Simulation summary

[HSE06 on r2SCAN geometries] non-crystalline InGaZnO₄ formed by cooling at 270 kelvin per picosecond, Ga atom (bonded to 5 O; 3.64 Å from the defect) at an O vacancy (charge 0; the missing O was bonded to 1 In and 2 Zn; nearest metals Zn at 1.4 Å, In at 1.7 Å, Zn at 1.8 Å, In at 3.2 Å and Zn at 3.5 Å) (remark: such values missed their lab check; a learned potential made the glass; the structure isn't a minimum in HSE06): quadrupole coupling C_Q of ⁷¹Ga = 27.4 MHz